Simulation summary

Q: What does r2SCAN+rVV10 give for the band of the rock of CH3 bonded to C (mixed with the N-C stretch of CH3 bonded to N; C-C stretch of CH3 bonded to C; the 2nd highest in wavenumber of 4 such; one mode per cell) at the reacting site after the step Hf(NEtMe)4 → Hf(NEtMe)3* + NEtMe* on bare α-quartz SiO2(0001), closed by siloxane bridges (1.4 nm² supercell) (remark: not checked against measurements; the product may have lower forms)?
A: The infrared intensity per cell for polarization perpendicular to the surface is 16 km/mol.